DFT results

An Al atom (bonded to 3 I) of gaseous aluminium triiodide (AlI3) (free gas-phase molecule) was studied in r²SCAN+rVV10, where its bond length Al-I equals 2.45 Å.